Ca4MgIn3 (R-3m) / HSE06 / atomic volume: 29 Å^3/atom